Calculations on a neutral tellurium vacancy (V_Te) in Ca₃GeTe₄ [R3m, no. 160] (Te-rich) with r²SCAN+rVV10 yield a formation energy of 3.5 eV.

With r2SCAN meta-GGA, we obtain for a (021)-oriented surface of HfTiO₄ (hafnium titanate) [P2/c, no. 13] a surface energy of 1.4 J/m².